Simulation summary

Calculations on the gas-phase protolysis WOCl4 + PH3 → WO(PH2)Cl3 + HCl with ωB97X-D3(BJ) yield a W–Cl bond distance (reacting bond, first reactant) of 2.28 angstrom, a W–Cl Mayer bond order in the first reactant (reacting bond) of 1.10, a W partial charge in the first reactant (Hirshfeld scheme) of 0.69 e, a R_H–P (reacting bond in reactant 2) of 1.42 angstrom and a MBO(H–P) for the reacting bond in the second reactant of 0.98.
With ωB97X-D3(BJ), we obtain for the homogeneous gas-phase protolytic reaction between W(CH$_3$O)$_3$Cl$_2$ and CH$_3$OH producing W(CH$_3$O)$_4$Cl and HCl a W–Cl bond distance (reacting bond, first reactant) of 2.34 angstrom, a W–Cl Mayer bond order in the first reactant (reacting bond) of 0.95, a W partial charge in the first reactant (Hirshfeld scheme) of 0.70 e, a R_H–O (reacting bond in reactant 2) of 0.96 angstrom and a MBO(H–O) for the reacting bond in the second reactant of 0.98.
With ωB97X-D3(BJ), we obtain for the reactant complex (RC) for the ligand-exchange reaction WH$_2$Cl$_4$ + BH$_3$ → WH$_3$Cl$_3$ + BH$_2$Cl in the gas phase (singlet) a d(W–Cl) for the bond broken by the reaction of 2.24 angstrom, a Mayer bond order (MBO) of the W–Cl bond cleaved during the reaction of 1.28, a d(B–H) for the bond broken by the reaction of 1.30 angstrom, a Mayer bond order (MBO) of the B–H bond cleaved during the reaction of 0.52, a W-H bond distance (bond that forms during the reaction) of 1.90 angstrom and a Mayer bond index of the W-H bond that the reaction creates of 0.39.